Simulation summary

* CsCl-type rubidium chloride, (111) biaxial strain, ε∥ = +3%, ε⊥ = 0: SevenNet-0+D3(BJ) (machine-learned potential) energy relative to the unstrained cell 7.003 meV/atom, mean in-plane stress, positive in tension 1.119 GPa
* Co2Pt2PdNi in C2/m, (001)-plane biaxial strain: +0.5%: EAM (force field) energy relative to the unstrained cell 0.514 meV/atom, mean in-plane stress, positive in tension 1.303 GPa
* ordered GeS0.5Se0.5, ultrathin sheet, ε_biax = +0.5% in plane: GGA-PBE (remark: doubtful: it relaxed to a cell whose proportions differ from the given one's by over 8%) energy relative to the unstrained cell 0.327 meV/atom, mean in-plane stress, positive in tension 0.246 N/m
* δ′-dititanium nitride in I41/amd, (001)-plane biaxial strain: +3%: LDA (VWN) (remark: doubtful: it includes the strain energy of another functional's geometry) energy relative to the unstrained cell 47.48 meV/atom
* rutile titanium(IV) oxide in P42/mnm, +2% uniaxial strain parallel to [001]: DFT-LDA energy relative to the unstrained cell 4.887 meV/atom, uniaxial stress, positive in tension 7.741 GPa
* rutile tin(IV) oxide, (001)-plane biaxial strain: +3%: LAK energy relative to the unstrained cell 18.74 meV/atom, mean in-plane stress, positive in tension 8.282 GPa
* ordered Ta0.5Nb0.5P in Imm2, (010) biaxial strain, ε∥ = +1%, ε⊥ = 0: GGA-PBEsol energy relative to the unstrained cell 4.471 meV/atom, mean in-plane stress, positive in tension 4.470 GPa
* K2SbNbO6 in Pmm2, (100)-plane biaxial strain: -1%: GGA-PBEsol energy relative to the unstrained cell 3.042 meV/atom, mean in-plane stress, positive in tension -3.908 GPa